Simulation summary

| Compound | Space group | Case | Functional | Remark | Result |
|---|---|---|---|---|---|
| gas-phase dissociative electron attachment e⁻ + GeEt2Cl2 → GeEtCl2 + C2H5⁻ | - | - | ωB97M-V//ωB97X-D3(BJ) | not checked against measurements | reaction threshold energy from thermochemistry at 0 K 3.45 eV |
| gas-phase dissociation InEt2 → InEt + C2H5 | - | - | CCSD(T)//ωB97X-D3(BJ) | not checked against measurements | bond dissociation energy D_0 0.89 eV |
| CH3CH2I on Co(0001) | - | - | optB88-vdW//rev-vdW-DF2 | the same calculation in rev-vdW-DF2 missed its lab check on binding energies | Gibbs free energy change on adsorption (harmonic) at 200 °C and 10 Pa 0.14 eV; Gibbs free energy change on adsorption (harmonic) at 300 °C and 10 Pa 0.38 eV; Gibbs free energy change on adsorption (harmonic) at 400 °C and 10 Pa 0.62 eV |
| sphalerite SeZn | - | O interstitial (O_i), Δμi = 0 for all elements, relative to the elemental phases | HSE06 | a lower state may be missing; not checked against measurements | defect formation enthalpy with the Fermi energy at midgap 0.51 eV; lowest-formation-energy charge state at midgap 0.00 e; charge-state 0 formation energy (EF at the VB maximum) 0.51 eV; charge-state -2 formation energy (EF at the VB maximum) 3.84 eV |
| amorphous In-Ga-Zn oxide (In:Ga:Zn = 5:1:3) | - | O atom (bonded to 2 In and 2 Zn; 3.44 Å from the defect) at an O vacancy (charge 0; the missing O was bonded to 3 In and 1 Zn; nearest metals Zn at 1.6 Å, In at 2.0 Å, In at 2.2 Å, In at 2.4 Å and In at 3.6 Å) | LAK on r2SCAN geometries | such values missed their lab check; a learned potential made the glass; it may ionize in a larger cell | ¹⁷O NMR quadrupolar coupling parameter C_Q 2.81 MHz |
| the reaction MoOCl4* + B* → MoOCl3* + BCl* on Mo(110) | - | - | r2SCAN+rVV10//rev-vdW-DF2 | this method puts whole depositions too far uphill | reaction energy for separately adsorbed reactants and products -0.24 eV |
| Al2Cu | I4/mcm | off-center S_Al | RPBE | not checked against measurements | ΔEf relative to the most stable S site (Cu-rich limit set by E_f = 0 for a native defect) 0.00 eV; ΔEf relative to the most stable S site (Al-rich limit set by E_f = 0 for a native defect) 0.23 eV; E_f − E_f,min for S sites at mid-range chemical potentials 0.04 eV |
| the aqueous cleavage of the Si-Si bond of Si(OH)2-Si on an edge of a ten-atom cage cut from silicon and capped with H, as on a (100) face (a cluster model of silicon) by HF | - | 3 further explicit waters, etchant at 1 mol/L, associative path | B3LYP-D4/C-PCM | this method missed its lab check; the vibrations don't confirm a saddle | Gibbs free energy increase at 25 °C between the two points that define the ωB97M-V barrier 80.1 kJ/mol |
| amorphous InGaZnO4 | - | O atom (bonded to 1 In and 3 Zn; 3.25 Å from the defect) at an O vacancy (charge +2; the missing O was bonded to 1 In and 3 Zn; nearest metals Zn at 2.0 Å, In at 2.2 Å, Zn at 2.4 Å, Zn at 2.7 Å and Zn at 3.3 Å) | r²SCAN | not checked against measurements; a learned potential made the glass; includes a lasting rearrangement of the glass; without the cell's charged background, about 0.2 eV higher per unit of positive charge; with the core hole its sign may differ | initial-state ΔBE(O 1s) vs. the O mean in the defect-free film 0.34 eV; initial-state ΔBE(O 1s) vs. the same atom without the defect 0.23 eV |
| [Nb(C6H5O7)(OH)3]− in water | - | distorted octahedral, singlet, ligand bound by 1 alcohol O and 2 carboxyl O, protonated at carboxyl O; ligand, in any protonation state: citrate | B3LYP-D4/C-PCM with no outer waters | - | bond length from Nb to the ligand's alcohol O 1.953 Å; shortest niobium–carboxyl oxygen bond length 2.141 Å; longest Nb–O(carboxyl) bond length 2.189 Å; minimum Nb–OH bond distance 1.911 Å; d_max(Nb–OH) 1.916 Å |
| Mg + Ag system (two neutral atoms in free space) | - | zero of energy at infinitely separated atoms, lowest electronic state obtained | scalar-relativistic ωB97M-V | not checked against measurements | E_int at R = 0.5 Å 1087.4 eV; E_int at R = 0.6 Å 618.6 eV; E_int at R = 0.7 Å 374.4 eV; E_int at R = 0.8 Å 237.4 eV; E_int at R = 0.9 Å 154.0 eV; E_int at R = 1 Å 99.24 eV |
| In_1 on clean TiN(100) | - | before reaction with the surface | PBEsol | the same calculation in r2SCAN+rVV10 missed its lab check | E_bind vs. free atom (> 0 if bound) 1.87 eV |
| porous OSG (SiCOH) with CH3/Si = 2/3 (Si27C18O45H54 cell) | - | one CO2 molecule, in the limiting constriction of one cell, whose centre lies 2.68 Å from the nearest atom of the undistorted network, shortest contact 2.72 Å for C···H | rev-vdW-DF2 on r2SCAN+rVV10 geometries | not checked against measurements; the glass is a bond-switching model; a lower path may be missing | percolation barrier for permeation through the glass, measured from the free gas -0.19 eV; Ea for diffusion (highest transition state on the easiest route through the glass vs. the most stable site) 0.23 eV |
| gaseous SiCl3Br | - | name: bromotrichlorosilane | ωB97M-V//ωB97X-D3(BJ) | - | Si 3s character of the added electron's orbital in the geometry-optimised anion 30 %; Cl 3p character of the added electron's orbital in the geometry-optimised anion 23 %; Br 4p character of the added electron's orbital in the geometry-optimised anion 22 %; Si 3p character of the added electron's orbital in the geometry-optimised anion 19 %; portion of the geometry-optimised anion's extra-electron orbital falling outside the shells occupied in the free atoms 4 %; RMS radius of the excess-electron orbital in the relaxed anion 2.2 Å |
| amorphous phase of In-Ga-Zn-O with 2:2:1 cation stoichiometry | - | O atom (bonded to 3 Ga; 3.52 Å from the defect) at interstitial H (charge -1; as a hydroxyl; nearest metals Ga at 2.3 Å, In at 2.5 Å, In at 2.7 Å, In at 2.9 Å and Zn at 3.2 Å) | HSE06 on r2SCAN geometries | such values missed their lab check; a learned potential made the glass; metals trap two of the electrons, and in HSE06 such forms are almost never as stable as charge +1 | ¹⁷O NMR quadrupolar coupling parameter C_Q 5.93 MHz |
| beta-N4Si3 | - | Cr substituting for Si (Cr_Si), charge -2, spin 2, about Cs symmetry, nucleus: N with 2 Si at 1.64 Å and 1 Cr at 2.00 Å, 2.0 Å from the atom with the most spin, mean of 2 alike | DD-PBE0 on HSE06 geometries | - | ¹⁴N Fermi contact hyperfine constant -1.25 MHz; ¹⁴N anisotropic hyperfine constant b (A∥ = a + 2b) -0.26 MHz; quadrupolar coupling constant CQ for nitrogen-14 1.18 MHz; spin density integrated over the atom's Voronoi cell 0.063 electrons |
| gaseous SnH(OH)3 | - | name: hydridotrihydroxotin | binary-encounter-Bethe (BEB) theory on Hartree-Fock orbitals with an ωB97M-V threshold | not checked against measurements | total EI cross section (12 eV) 0.0488 Å²; total EI cross section (15 eV) 0.513 Å²; total EI cross section (20 eV) 2.19 Å²; total EI cross section (30 eV) 5.05 Å²; total EI cross section (50 eV) 7.67 Å²; total EI cross section (70 eV) 8.52 Å² |
| the reaction CHNH2* → NH2* + CH* on Mo/N-terminated β-Mo2N(001) | - | - | rev-vdW-DF2 | this method missed its lab check | forward barrier Ea,fwd, referenced to the adsorbed reactant 0.49 eV |
| gas-phase dissociation MoCp(CO)(NO)⁺ → MoCp(CO)⁺ + NO | - | - | ωB97M-V//ωB97X-D3(BJ) | not checked against measurements; far from the other functionals; the double hybrid and the other functionals disagree | energy change on dissociation at 0 K 2.43 eV |
| rhodium adatom on Rh(211) with preadsorbed oxygen at an areal density of 7.5 O atoms/nm² | - | 1.07 nm² of surface per periodic cell | r2SCAN+rVV10//rev-vdW-DF2 | the same calculation in rev-vdW-DF2 missed its lab check on clean surfaces; the slab's lower magnetic state isn't used | E_f vs. bulk Rh 0.66 eV; coverage-induced change in adsorption energy from the clean surface (positive if weaker) 0.26 eV |
| B–O bond scission via acidic hydrolysis with H3O⁺(aq) in the B(OH)2–OSi(OH)3 cluster model of borosilicate glass | - | explicit solvation by 3 further H2O, 1 mol dm⁻³ etchant, by an associative mechanism | PBE0-D3(BJ)/SMD//B3LYP-D4 | this method missed its lab check; the change with temperature is unreliable; probably too high, as the hydronium must stay beside the bond | log10 of the per-bond transition state theory rate in s⁻¹ at 80 °C in 1 M etchant 0.2; log10 of the per-bond transition state theory rate in s⁻¹ at 160 °C in 1 M etchant 0.6 |
| gas-phase ion-pair formation e⁻ + Y(OMe)2 → Y(OMe)⁺ + OCH3⁻ + e⁻ | - | - | PBE0-D3(BJ)//ωB97X-D3(BJ) | not checked against measurements | reaction threshold energy from thermochemistry at 0 K 8.87 eV |
| CH2CHCHCH2 adsorbed on Ru(10-15) | - | - | r2SCAN+rVV10//rev-vdW-DF2 | the same calculation in rev-vdW-DF2 missed its lab check on binding energies | Gibbs free energy change on adsorption (harmonic) at 200 °C and 10 Pa -2.25 eV; Gibbs free energy change on adsorption (harmonic) at 300 °C and 10 Pa -1.97 eV; Gibbs free energy change on adsorption (harmonic) at 400 °C and 10 Pa -1.70 eV |
| a Si dangling bond (backed by two Si and one O) with P in place of the Si near the interface of Al2O3 on Si(001) | - | 0.6 Å into the Si from interface 1, the upper (001) face of Si against Al2O3 | TASK | one site in one model; shallow levels aren't counted; the defect moves or rebonds away from this site | equilibrium trap charge state with EF at Ev of Si -1 e; thermodynamically stable charge state for EF at the Si CBM -2 e |
| a-Si:H with 10 at.% H (H12Si108 model) | - | reaction Si-Si + NH3 → Si-NH2 + H-Si of one molecule with one Si-Si bond, at one 2.45 Å bond picked for a low product, with the attacked Si bonded to 1 H and 3 Si, and the leaving Si to 4 Si at angles of 109°, 119° and 122° to the bond | r2SCAN+rVV10 | a learned potential made the glass; some cells of the glass have a lower form; the highest of 2 saddles; the energy may include a settling of the glass | ΔZPE‡ relative to the separated gas molecule and glass host -0.05 eV |
| the gas-phase dissociative electron attachment e⁻ + HfOF2 → HfF2⁻ + O | - | - | r2SCAN-D4//ωB97X-D3(BJ) | not checked against measurements | reaction threshold energy from thermochemistry at 0 K 6.25 eV |
| sinoite (N2OSi2) | - | N-site vacancy (V_N), lowest-energy configuration for each charge state | HSE06 | the same atoms are lower as another defect; the supercell may bias an open shell's anisotropy; not checked against measurements | ΔEf (q = 0) at a hydrostatic volume change ΔV/V0 = -1.5% -54 meV; ΔEf (q = 0) at a hydrostatic volume change ΔV/V0 = +1.5% 48 meV; formation energy at +2% (001) biaxial strain relative to the unstrained crystal, q = 0 -135 meV; ΔE^f (q = 0, σ ∥ [100], ε = -1%) -11 meV; ΔE^f (q = 0, σ ∥ [100], ε = +1%) 1 meV |
| an isolated pair of neutral Kr and Cd atoms | - | lowest electronic state found, head-on collision, by centre-of-mass energy | scalar-relativistic LDA | not checked against measurements | internuclear separation at closest approach for E = 1 eV 2.431 Å; internuclear separation at closest approach for E = 3 eV 2.113 Å; internuclear separation at closest approach for E = 10 eV 1.767 Å; internuclear separation at closest approach for E = 30 eV 1.468 Å; internuclear separation at closest approach for E = 100 eV 1.160 Å; internuclear separation at closest approach for E = 300 eV 0.915 Å |
| single Ir adatom on the fcc Ir (311) surface | - | unreconstructed surface | RPBE + transition-state theory with r2SCAN vibrations | the same calculation in r2SCAN missed its lab check | log10 of the single-defect diffusivity transverse to [0-11] in cm² s⁻¹ at 300 °C -14.3; log10 of the surface-layer thickness times mass-transport surface diffusivity, δD_s, in cm³/s at 100 °C, transverse to [0-11] -35.3; log10 of the surface-layer thickness times mass-transport surface diffusivity, δD_s, in cm³/s at 300 °C, transverse to [0-11] -26.3; log10 of the surface-layer thickness times mass-transport surface diffusivity, δD_s, in cm³/s at 400 °C, transverse to [0-11] -23.8 |
| polar o-phase (Pca21) Hf0.5Zr0.5O2 (100) film with 6 layers of metal ions and vacuum on both sides | - | polar c axis, layer-by-layer Hf/Zr ordering, 2 adsorbed H2O per face per 26 Å² surface unit cell | r2SCAN+rVV10 | not checked against measurements | energy with respect to the bulk monoclinic (P21/c) phase and isolated H2O at 0 K 24.2 meV per cation; ΔE_bulk of the parent phase relative to the m-phase (P21/c) 38.7 meV per cation |
| amorphous phase of In-Ga-Zn-O with 1:1:4 cation stoichiometry | - | Zn atom (bonded to 4 O at 1.94 to 2.01 Å), non-defective cell, melt-quench realization 2 | r2SCAN with semicore states | such values missed their lab check; a learned potential made the glass; the sign means little, as η is near 1 | QCC C_Q for Zn-67 -15.5 MHz |
| gaseous RuOBr3 | - | name: tribromooxoruthenium | ωB97M-V//ωB97X-D3(BJ) | - | cation relaxation energy (E_relaxed − E_neutral geometry) -0.21 eV; ΔE_relax (anion, neutral geometry → anion geometry) -0.36 eV |